Crystal	Symmetry	Case	Functional	Result	experiment
FeZn7	Fm-3m	-	r2SCAN meta-GGA	theoretical density 7.86 g/cm^3; energy relative to the most stable decomposition products 27 meV atom⁻¹; cohesive energy of the solid 1.86 eV per atom; DOS at the Fermi level 0.28 per eV per atom	FeZn7 (δ1, P63/mmc): density = 7.25 g/cm³
Sc2MgS4	Fd-3m	-	r2SCAN meta-GGA	theoretical density 2.66 g/cm^3; energy relative to the most stable decomposition products -14 meV atom⁻¹; cohesive energy of the solid 5.15 eV per atom	-
Pd6Ca2As2P3	I4/mmm	-	r2SCAN meta-GGA	theoretical density 7.17 g/cm^3; energy relative to the most stable decomposition products 50 meV atom⁻¹; cohesive energy of the solid 4.18 eV per atom; DOS at the Fermi level 0.40 per eV per atom	-
Al5CoFe4	P4/mmm	treated as non-magnetic	r2SCAN meta-GGA	theoretical density 6.06 g/cm^3; cohesive energy of the solid 4.30 eV per atom; DOS at the Fermi level 1.162 per eV per atom	-